According to HSE06, a vacancy of O in HfSiO4 [I41/amd] (net spin 0 μB at charge -2 and 1 μB at charge -3) (remark: the spin is unsure; such energies were too low in their lab check) has a Franck-Condon photoionization energy for electron release from charge -3 of 1.47 eV and a photon energy of vertical emission on hole capture at charge -3, if radiative of 5.77 eV.